SF4 adsorption complex on clean Mo(110), intact molecule, surface coverage 0.89 nm^-2 / r2SCAN+rVV10 (remark: at best metastable, as a reacted form is lower in r2SCAN+rVV10) / minimum F-Mo distance between adsorbate F and surface Mo 2.35 Å / largest adsorption-induced change in S-F bond length 0.121 Å